Within TASK, an O vacancy near the interface of HfO2/SiO2 on the (110) surface of Si (in amorphous SiO2, 1.9 Å from interface 1 with the upper Si(110) face, site coordinated by 2 Si) (remark: one site in one model; a metastable level in HSE06; a nearby site is lower; a lower state of another sort isn't counted; the defect moves or rebonds away from this site; not converged with the cell's size; the same calculation in HSE06 missed its lab check) is found to have a thermodynamic transition level ε(+2/+1) relative to the Si valence band maximum of 0.00 eV.
Within HSE06 hybrid DFT, a near-interface O vacancy with incorporated H in the SiO2/Si(001) stack (5.3 Å into the a-SiO2 from interface 1) (remark: one site in one model; one charge is only metastable; this method missed its lab check) is found to have a thermodynamic transition level ε(0/-1) relative to the Si valence band maximum of 1.37 eV.
Within HISS, V_N defect in the interface region of Si3N4 on Si(111) (a-Si3N4 side, 0.8 Å from interface 1, site with 3 Si nearest neighbors) (remark: one site in one model; one charge is only metastable; the same calculation in HSE06 missed its lab check) is found to have a thermodynamic transition level ε(+1/0) relative to the Si valence band maximum of 1.68 eV and a thermodynamic transition level ε(+1/-1) relative to the Si valence band maximum of 1.44 eV.
a near-interface Au–H complex (Au on the Si site) in Si4O5N2/Si(001) (d_int = 3.4 Å (in Si, from interface #1)) was studied in HISS (remark: one site in one model; one charge is only metastable; not checked against measurements), where its thermodynamic transition level ε(-1/-2) relative to the Si valence band maximum equals 1.53 eV.